In2H2O2SeS (Pm) by LDA (remark: doubtful: it includes the strain energy of another functional's geometry) → alloy formation enthalpy from the P21/m parent compounds InHOSe and InHOS 5.953 meV per atom